- NbW2MoSe8 (Pmm2), +1.5% biaxial strain in the (010) plane: r²SCAN+D3(BJ) strain energy 6.297 meV per atom, average in-plane normal stress (+ tensile, − compressive) 3.190 GPa
- SrZrCo₄Ge₄ (C2/m), under biaxial strain of +1.5% in the (010) plane: SevenNet-l3i5 (machine-learned potential) strain energy 3.642 meV per atom, average in-plane normal stress (+ tensile, − compressive) 2.394 GPa
- ordered InSe₀.₅S₀.₅ (Pm), -3% axial strain in the [100] direction: MACE-MPA-0+D3(BJ) (machine-learned potential) strain energy 5.083 meV per atom, uniaxial tensile stress (negative in compression) -1.844 GPa
- HfSnPtSe6 (P3m1), +2% uniaxial strain along [1-100], other dimensions held: DFT-LDA strain energy 3.609 meV per atom, uniaxial tensile stress (negative in compression) 2.518 GPa